r2SCAN-D4//PBE0-D3(BJ) predicts that the gas-phase reaction SnMe3(OEt) → SnMe2(OEt) + Me has a bond dissociation enthalpy at 298 K of 257.3 kJ/mol.
DD-PBE0 on HSE06 geometries gives the $\mathrm{Cl_{Si}}$ defect in elemental silicon-I (charge +2, spin 1/2, about C2v symmetry) a net spin on all the Cl atoms of 0.05 electrons and a net spin on all the Si atoms of 0.95 electrons.
CCSD(T)//ωB97X-D3(BJ) predicts that CF$_{3}$C⁻ formation by electron attachment to gas-phase CF$_{3}$CO with loss of a neutral oxygen atom (parent molecule: trifluoroacetyl radical) (remark: not checked against measurements) has a thermochemical threshold energy at 0 K of 5.48 eV.
harmonic transition-state theory on rev-vdW-DF2 gives splitting of chemisorbed CH$_{2}$NH$_{2}$ into adsorbed CHNH$_{2}$ and a hydrogen adatom on Si-terminated NiSi$_{2}$(111) (remark: this method missed its lab check on barriers) a log10 of the forward rate constant in s⁻¹ (200 °C) of 0.6, a log10 of the forward rate constant in s⁻¹ (300 °C) of 2.7, a log10 of the forward rate constant in s⁻¹ (400 °C) of 4.3 and a log10 of the backward rate constant in s⁻¹ (300 °C, per site at unit coverages) of 7.4.